First-principles data

Q: What does r2SCAN+rVV10 give for the reaction HfCl4 → HfCl3* + Cl* at a full inhibitor layer of thiophene (bound by thiophene → C4H4S*; 2.7 per nm²), less one molecule per cell, on bare tungsten(110) (1.48 nm² of surface per supercell) (remark: an unconfirmed saddle)?
A: The qB(reacting W, TS) from Bader charge analysis is -0.07 e, the qB(reacting Hf, TS) from Bader charge analysis is 1.83 e and the qB(reacting Cl, TS) from Bader charge analysis is -0.60 e.